{"formula": "BaAg4Sn2Sb2", "sg": "I4/mmm", "xc": "r2SCAN+rVV10", "net spin moment [μ_B/atom]": 0.0}
{"formula": "Ag2BeSiS4", "sg": "I-4", "xc": "r2SCANh", "net spin moment [μ_B/atom]": 0.0}
{"formula": "TlLuSe2", "sg": "R-3m", "xc": "rev-vdW-DF2", "net spin moment [μ_B/atom]": 0.0}
{"formula": "(As4S4)2(SCl2)", "sg": "P1", "xc": "r2SCAN+D4", "net spin moment [μ_B/atom]": 0.0}
{"formula": "NaNb2O4", "sg": "Pmm2", "xc": "r2SCAN meta-GGA", "remark": "the magnetic order is undecided", "net spin moment [μ_B/atom]": 0.0}
{"formula": "alpha-silver(I) carbonate", "xc": "r2SCAN+D4", "net spin moment [μ_B/atom]": 0.0}
{"formula": "KSc2InSe4", "sg": "P6_3/mmc", "xc": "r2SCAN+rVV10", "net spin moment [μ_B/atom]": 0.0}
{"formula": "Ni21Ga2B6", "sg": "Fm-3m", "xc": "r2SCAN meta-GGA", "remark": "the magnetic order is undecided", "net spin moment [μ_B/atom]": 0.1}
{"formula": "WPt3", "sg": "P6_3/mmc", "xc": "DFT (PBE)", "net spin moment [μ_B/atom]": 0.0}
{"formula": "hexagonal sodium antimonide", "xc": "r2SCAN meta-GGA", "net spin moment [μ_B/atom]": 0.0}
{"formula": "NiZr4S8", "sg": "P21/m", "xc": "r2SCAN meta-GGA", "net spin moment [μ_B/atom]": 0.0}
{"formula": "RbNaCdSe2", "sg": "P3m1", "xc": "r2SCAN+rVV10", "net spin moment [μ_B/atom]": 0.0}
{"formula": "Cs2NaSb", "sg": "F-43m", "xc": "r2SCAN+rVV10", "net spin moment [μ_B/atom]": 0.0}
{"formula": "Na3ZnNi4O8", "sg": "P2/m", "xc": "r2SCAN meta-GGA", "remark": "the magnetic order is undecided", "net spin moment [μ_B/atom]": 0.0}
{"formula": "BaAuIn", "sg": "P-62m", "xc": "DFT (PBE)", "net spin moment [μ_B/atom]": 0.0}
{"formula": "TbBi2O4Br", "sg": "P4/mmm", "xc": "DFT (PBE)", "remark": "4f moments left out", "net spin moment [μ_B/atom]": 0.0}